Computed values

Formula	Space group	Theory	Remark	net magnetic moment μ [μB/atom]
Al1 O4 Os1	No. 14	optPBE-vdW	-	0.1
Fe1 Mn2 Si1	No. 216	r2SCAN	not the ground state	2.0
Ge1 La1 Mn2 Si1	No. 107	HSE06	-	1.7
Cs2MoF5	P4/mmm	TPSS	not the ground state	0.4